compound; symmetry; system; method; remark; result
bare tetragonal W2N(001), of the β-Mo2N type; -; etch step HCl(g) → Cl (on 1 W) + H (on 1 W) (HCl splitting its H-Cl bond, starting over W and N), 1.46 nm² surface cell; r²SCAN+rVV10; "not checked against measurements; the surface is metastable, as it has a lower form"; reaction energy relative to the separated reactants -2.85 eV
AlTi₂C; P6₃/mmc, #194; Bi diffusion via vacancies, substituting for Al, as a complex with a vacant Al site; optB86b-vdW on r²SCAN geometries; not checked against measurements; E_b(solute–vacancy), with E_b > 0 for attraction 0.24 eV
AlN(10-10), with one NH2 on each top Al and one H on each top N; -; band of the symmetric Hf-N stretch of NH2 bonded to Hf (one mode per cell) at the reacting site after the step N-H* + N-Hf(NH2)3* → (N)2Hf(NH2)2* + NH3 (earlier: HfCl4 binds at N-H and loses Cl as HCl, then NH3 replaces the grafted group's Cl with NH2, releasing HCl (three times)), 0.9 nm² cell; rev-vdW-DF2; the product may have lower forms; mean internuclear distance r of the bonds taking part in the stretch 2.076 Å
near-interface O vacancy in HfO₂/SiO₂/strained Si₀.₇₅Ge₀.₂₅(001) (in-plane lattice constant of Si); -; 1.3 Å into the amorphous SiO2 from interface 1, the upper (001) face of Si0.75Ge0.25 against SiO2, at a site bonded to 2 Si, Fermi level at the VBM of Si0.75Ge0.25, against O2 molecules; DFT-r2SCAN; "one site in one model; not checked against measurements"; defect formation energy in charge state 0 5.83 eV
Cd-doped 3C-SiC (F-43m) with 3.12% of the Si sites substituted (1.5×10²¹ cm⁻³); -; neutral dopants arranged periodically, fixed undoped r2SCAN cell, without spin-orbit interaction; HSE06 on r²SCAN geometries; "not checked against measurements; the valence band edge is ill-defined"; "calculated majority-spin in-gap impurity band centroid above the valence band edge 0.14 eV; calculated bottom of the majority-spin impurity band in the band gap, measured from the valence band maximum -0.03 eV; calculated upper edge of the majority-spin impurity band in the gap, measured from the valence band maximum 0.22 eV; occupancy of the majority-spin in-gap impurity band 100 %; projection of the spin-up (majority) in-gap impurity band onto the Cd atom 13 %; degree of localisation of the majority-spin in-gap impurity band on the atoms neighbouring Cd 32 %"
a-InGaZnO (In:Ga:Zn = 2:1:3); -; "Ga atom (bonded to 4 O; 3.75 Å from the defect) at an O vacancy holding one H (charge -1; as H on metal; the missing O was bonded to 2 In and 2 Zn; nearest metals In at 1.4 Å, In at 2.3 Å, Zn at 2.4 Å, Zn at 3.1 Å and Zn at 3.1 Å)"; DFT-r2SCAN; "such values missed their lab check; a learned potential made the glass; it may ionize in a larger cell; metals trap two of the electrons, and in HSE06 such forms are almost never as stable as charge +1; the sign means little, as η is near 1"; "⁷¹Ga quadrupole coupling C_Q (eQV_zz/h) -8.7 MHz; electric field gradient asymmetry parameter 0.99"
Si(110) slab with H atoms on the remaining surface sites; -; band of the bend of GeH bonded to Ge and two Si (2 modes per cell) at the reacting site after the step SiH3CH3(g) → SiH2CH3* + H* (at two bonded surface atoms (bare Ge and bare Ge)), cell area 1.3 nm²; DFT-PBEsol; "not checked against measurements; the product may have lower forms"; per-cell infrared absorption intensity for light polarized normal to the surface 0.8 km/mol
reactant-side complex (gas-phase protolysis, Hf(CH₃O)₃F + CH₃OH → Hf(CH₃O)₄ + HF); -; calculated as a singlet; ωB97M-V//ωB97X-D3(BJ); not checked against measurements; enthalpy relative to the separated reactants at 298 K -59.4 kJ/mol
monoclinic HfO₂; -; Pb on the Hf site, charge -1, spin 1/2, about C1 symmetry, nucleus: O with 2 Hf at 2.02 to 2.04 Å and 1 Pb at 2.29 Å, 2.29 Å from the atom with the most spin; DFT-HSE06; this charge is never the stable one; "¹⁷O Fermi contact term -23.5 MHz; ¹⁷O dipolar hyperfine coupling T (A∥ = a_iso + 2T) -10.2 MHz; ¹⁷O NQCC 1.28 MHz; asymmetry parameter η 0.54; net spin within the atom's Voronoi cell 0.062 electrons; s-orbital spin population in the atom's PAW sphere 0.003 electrons"
wurtzite GaN; P6₃mc, #186; pair made of Li on the Ga site and In on the Ga site, charge -2, Cs symmetry, atom: the defect's Li, with 4 N as neighbours; DFT-r2SCAN; -; "on-site force constant along the stiffest axis (all other atoms fixed) 6.42 eV/Å²; self-force constant along the middle principal axis with the rest of the lattice frozen 5.84 eV/Å²; on-site force constant along the softest direction (all other atoms fixed) 5.75 eV/Å²"
C-type Y₂O₃; -; pair made of N on the O site and Hf on the Y site, charge -1, spin 1/2, on the Y site with 6 O at a mean 2.28 Å, about C1 symmetry, nucleus: Y with 6 O at 2.24 to 2.38 Å, 3.81 Å from the atom with the most spin; DFT-HSE06; "hardly checked against measurements for such a metal; the orbital term is left out, and may be large; the isotropic part lacks core polarization"; "A_iso(⁸⁹Y) -21.3 MHz; anisotropic ⁸⁹Y hyperfine parameter b (A∥ = a + 2b) -2.59 MHz"
cubic In₂O₃; -; pair made of a F interstitial and Mo on the In site, charge +1, spin 1/2, on the In site with 6 O at a mean 2.19 Å, about C1 symmetry, nucleus: In with 6 O at 2.12 to 2.25 Å, 3.37 Å from the atom with the most spin; DD-PBE0 on HSE06 geometries; -; "e²Qq/h of ¹¹⁵In 129 MHz; net spin within the atom's Voronoi cell 0.005 electrons"
Ni; Fm-3m, #225; close-packed A-step edge (square microfacet) on the (111) face, vicinal model: unreconstructed (112), single-height steps, terrace width = 5.7 Å; DFT-PBEsol; such dipoles came out smaller than the few measured ones; step-induced dipole moment μ per edge repeat (μ > 0 lowers the work function) 0.127 D
TaN; Fm-3m, #225; freestanding 0.44-nm-thick (100)-oriented thin film, number of atomic layers N = 2; PBEsol on rescaled r²SCAN geometries; this method missed its lab check on elements' work functions; work function 3.47 eV
non-crystalline In-Ga oxide of metal composition In:Ga = 1:1; -; "14 O atoms (those within 4 Å of the defect) at an O vacancy holding one H (charge -1; as H on metal; the missing O was bonded to 1 In and 2 Ga; nearest metals Ga at 2.0 Å, Ga at 2.2 Å, In at 2.3 Å, In at 2.8 Å and In at 3.5 Å)"; DFT-r2SCAN; "not checked against measurements; a learned potential made the glass; metals trap two of the electrons, and in HSE06 such forms are almost never as stable as charge +1; includes a lasting rearrangement of the glass; without the cell's charged background, about 0.2 eV higher per unit of positive charge"; mean initial-state ΔE_B(O 1s) relative to the same atoms with no defect 0.12 eV
non-crystalline Ga-Zn oxide of metal composition Ga:Zn = 2:1; -; Ga atom (bonded to 4 O at 1.82 to 1.90 Å) (the 4th highest in coupling of 4 such), quenched, defect-free, sample ID 7; DFT-r2SCAN; "such values missed their lab check; a learned potential made the glass; the sign means little, as η is near 1"; "⁷¹Ga quadrupole coupling C_Q (eQV_zz/h) -10.7 MHz; electric field gradient asymmetry parameter 0.97"